DFT results

r2SCAN meta-GGA run on Cs3AgCd2F9 (space group P-3m1) finished: mean atoms-in-molecules (AIM) basin volume for Cs = 31.4 Å3, mean atoms-in-molecules (AIM) basin volume for Ag = 14.9 Å3, mean atoms-in-molecules (AIM) basin volume for Cd = 13.8 Å3, mean atoms-in-molecules (AIM) basin volume for F = 14.5 Å3